Mg$_{3}$Y$_{3}$PdCu$_{2}$ (P-62m), (10-10) surface plane, 19.2 Å film | PBEsol | surface energy 1.25 J/m2
ordered NaIn$_{0.5}$Ga$_{0.5}$Se$_{2}$ (I-4), (100) surface plane, 16.8 Å film | HSEsol | ionization energy 6.13 eV